{"compound": "LiNCO", "space_group": "R-3", "method": "PBE0", "computed smallest direct gap [eV]": 7.315}
{"compound": "ZrSnPtSe6", "space_group": "R3", "system": "pressurized to 1 GPa", "method": "HSEsol", "computed smallest direct gap [eV]": 1.541}
{"compound": "Li8TeSe3O16", "space_group": "P2", "method": "r2SCAN", "computed smallest direct gap [eV]": 2.840}
{"compound": "nitronium nitrate (N2O5)", "space_group": "P63/mmc", "system": "at 2 GPa", "method": "LDA", "computed smallest direct gap [eV]": 0.970}